Computed values

Q: What does DFT-HSE06 give for monoclinic Li10Lu10O19 (lithium lutetium oxide) in P2, monoclinic?
A: The theoretical energy gap is 2.27 eV.